compound & symmetry & functional & transverse speed of sound in a polycrystal [km/s] & elastic Debye temperature [K] \\
\hline
NiPtAg4Cu10 & Pm & SevenNet-l3i5 (machine-learned potential) & 1.872 & 262.8 \\
HfTiPd4O12 & C2/m & SevenNet-0 (machine-learned potential) & 2.700 & 404.2 \\